## cubic Cs2GeI6 (111) surface (space group Fm-3m), 6.5 Å film
MACE-MPA-0+D3(BJ) (machine-learned potential) results
γ_surf: 0.15 J m⁻²

## ZrSnS4, (110) film, about 8 Å thick ({100} on the underlying cubic axes), with Se for the outermost S
DFT (PBEsol) results
VBM depth below vacuum: 6.06 eV

## monoclinic BaMoAsPO8 (space group Cm)
SevenNet-l3i5 (machine-learned potential) results
transverse wave speed cT in a polycrystalline solid: 2.547 km s⁻¹
Debye temperature ΘD from the average sound velocity: 338.9 K

## monoclinic Na2Zn2S3 (010) surface (space group P21/c), 3.5 Å film
SCAN results
remark: doubtful: it includes the strain energy of another functional's geometry
γ_surf: 0.40 J m⁻²

## hexagonal BaSi2 (space group P6/mmm), neutral silicon monovacancy, 36-atom cell, Ba-rich
DFT (PBEsol) results
ΔEf: -0.27 eV

## HfTiS2Se2 (space group Pm)
PBE+D3(BJ) results
formation energy per atom: -1.37 eV atom⁻¹

## trigonal Ge6S3Se2Te (space group P3m1), neutral selenium monovacancy (site 1 of 2), 36-atom cell
DFT (PBEsol) results
average outward displacement of the defect's nearest neighbors: -0.142 Å
maximum host-atom displacement Δr_max: 0.279 Å

## ZrTiN2 (space group R-3m)
DFT (PBE) results
length of lattice vector a: 3.139 Å
unit cell dimension c: 15.29 Å
density ρ: 6.382 g/cm3
average nearest-neighbour interatomic distance: 2.192 Å
shortest nearest-neighbor distance: 2.169 Å

## hexagonal GeC (space group P-6m2), sheet, 3 layers
rSCAN results
VBM depth below vacuum: 5.16 eV

## tetragonal Ta2Ga3Ag3 (space group P-4m2)
DFT (PBE) results
remark: doubtful: the cell and its end members may not have kept one structure
mixing energy relative to TaGa3 and TaAg3 in the I4/mmm structure: 122.7 meV per atom

## trigonal PtSSe (space group P3m1), chromium on the platinum site, 1 in 9
DFT (PBEsol) results
average DOS within approximately ±0.4 eV of the Fermi level: 0.192 states/eV per atom
spin polarization near EF: 11.52 %
net spin magnetic moment per cell: 2.788 Bohr magnetons
largest local spin magnetic moment μ_spin: 3.109 Bohr magnetons

## GaTe, neutral Ga vacancy in a sheet, 36-atom cell
DFT (PBE) results
remark: doubtful
electron work function: 5.22 eV

## rocksalt LuS (110) surface, 9.4 Å film
DFT (PBE) results
theoretical bandgap energy: 0.00 eV

## PbSnTe2 (space group P4/mmm), (110) surface, 9.7 Å film
DFT (PBE) results
average nearest-neighbour interatomic distance: 3.175 Å
distance between the top and bottom atomic planes of the slab: 6.525 Å
shortest nearest-neighbor distance: 3.093 Å

## cubic RuGe (110) surface (space group Pm-3m), 4.3 Å film
DFT (PBEsol) results
electron work function: 4.73 eV

## orthorhombic GeTiO4 (100) surface (space group Cmmm), 6.5 Å film
DFT (PBE) results
conduction band minimum below the vacuum level: 5.34 eV

## Ru2Pt (space group Immm), (010) surface, 7.6 Å film
BLYP results
remark: doubtful: it includes the strain energy of another functional's geometry
γ_surf: 2.19 J m⁻²

## TaMo (space group Cmmm), (100) surface, 8.0 Å film
SevenNet-0 (machine-learned potential) results
γ_surf: 2.84 J m⁻²

## trigonal WMoSTe3 (space group P3m1), niobium on the molybdenum site, 1 in 4
rev-vdW-DF2 results
remark: doubtful: the moment doesn't fit the electron count, so bands are partly filled on this k-mesh
net spin magnetic moment per cell: 0.593 Bohr magnetons
largest local spin magnetic moment μ_spin: 0.082 Bohr magnetons

## monoclinic WMoS2Te2 (space group Cm)
PBE+D3(BJ) results
volume per atom: 20.4 Å³ per atom

## orthorhombic MgGe2O5 (space group Cmcm)
PBE+D3(BJ) results
formation energy per atom: -1.95 eV atom⁻¹

## alpha-Ta2C (space group P-3m1)
r2SCAN meta-GGA results
formation energy per atom: -0.73 eV atom⁻¹
experiment: formation enthalpy -203 kJ/mol (298 K)

## cubic Cr3Si (space group Fm-3m)
DFT (PBEsol) results
remark: doubtful
largest local spin magnetic moment μ_spin: 0.575 Bohr magnetons

## monoclinic ScGa4Al3N8 (space group Pm), neutral aluminum monovacancy (site 3 of 3), 32-atom cell
r2SCAN meta-GGA results
average outward displacement of the defect's nearest neighbors: 0.261 Å
maximum host-atom displacement Δr_max: 0.302 Å